Simulation summary

formula  space group  method  result  measured
SmScMg2  Fm-3m, #225  r²SCAN  density 3.92 g/cm³; energy above competing phases 19 meV/atom; states at Fermi level 1.11 per eV per atom  -
PtGaGe  Pnma, #62  r²SCAN  density 11.29 g/cm³; energy above competing phases 219 meV/atom; cohesive energy 4.40 eV/atom; states at Fermi level 0.40 per eV per atom  -
Ni2NbSe6  P-3m1  r2SCAN+rVV10  density 6.40 g/cm³; energy above competing phases 37 meV/atom; cohesive energy 4.18 eV/atom; states at Fermi level 0.49 per eV per atom  -
ZnAlF5  C2/c, #15  r²SCAN  density 3.95 g/cm³; energy above competing phases 41 meV/atom; cohesive energy 4.63 eV/atom  -
Ca2MnCoSi2  P-4m2, #115  r²SCAN  density 3.57 g/cm³; energy above competing phases 80 meV/atom; cohesive energy 4.03 eV/atom; states at Fermi level 0.33 per eV per atom  -
MgIn2Se4  I-4, #82  r²SCAN  density 4.68 g/cm³; energy above competing phases 6 meV/atom; cohesive energy 3.30 eV/atom  -
TbIr2Si2  I4/mmm  r²SCAN  density 12.13 g/cm³; energy above competing phases -105 meV/atom; states at Fermi level 0.36 per eV per atom  -
WP  P-6m2, #187  PBEsol  density 12.51 g/cm³; states at Fermi level 0.37 per eV per atom  WP (MnP type, Pnma): density = 12.06 g/cm³ (direct density measurement)